Computed values

crystal	space group	system	functional	remark	result
KHTeOF4	P21	-	DFT-r2SCAN	-	static dielectric constant κ 6
K$_{2}$HgSnSe$_{4}$	I-42m	-	r²SCAN+rVV10	without LO-TO splitting	ω$_{max}$(Γ) 240 cm^-1
Ba3B2N4	P212121	at 300 K	DFT-r2SCAN	-	frequency at 50% cumulative lattice thermal conductivity 33 cm^-1; frequency at 90% cumulative lattice thermal conductivity 99 cm^-1
NbO$_{2}$F	Ima2	-	DFT-r2SCAN	signs depend on the cell's orientation	electronic part of the linear electro-optic coefficient r$_{33}$ -6.01 pm/V; electronic part of the linear electro-optic coefficient r$_{51}$ -1.04 pm/V; electronic part of the linear electro-optic coefficient r$_{23}$ -1.91 pm/V; electronic part of the linear electro-optic coefficient r$_{13}$ -1.16 pm/V; electronic part of the linear electro-optic coefficient r$_{42}$ -1.37 pm/V